DFT results

Task: estimate the r2SCAN meta-GGA result for trigonal BaFeRuO6 in P312.
Answer: ΔHf -1.67 eV per atom